Simulation summary

## isolated Ni(ads) on biaxially strained Cu(100) (ε = −3%, compressive)
RPBE results
remark: not checked against measurements
ΔE_hop, easy direction: 0.669 eV
Ea (exchange mechanism, adatom with surface atom): 0.850 eV